Simulation summary

When Cu4AgIn in Cmmm is calculated with GGA-PBEsol, the lowest optical phonon frequency at Γ (imaginary shown as negative) is -27.04 cm⁻¹. When tetragonal ordered AuIn0.5Ga0.5Se2 in I-42m is calculated with r²SCAN, the lowest optical phonon frequency at Γ (imaginary shown as negative) is -32.74 cm⁻¹. When orthorhombic AuNb in Cmme is calculated with GGA-PBEsol, the lowest optical phonon frequency at Γ (imaginary shown as negative) is 41.90 cm⁻¹, the total EPC strength λ is 0.453 and the 300 K electron mean free path is 8.018 nm. When orthorhombic Cu2S2Se2SiZn in Fmm2 (at 2 GPa) is calculated with HSE, the lowest optical phonon frequency at Γ (imaginary shown as negative) is 70.20 cm⁻¹.